Calculated properties

formula; symmetry; theory; σ/τ (undoped, 300 K) [×10¹⁸ per Ω m s]; σ/τ (undoped, 600 K) [×10¹⁸ per Ω m s]; σ/τ (undoped, 900 K) [×10¹⁸ per Ω m s]
Th₂Re₂Si₂C; C2/m, No. 12; HSE06 + spin-orbit coupling; 36; 40; 47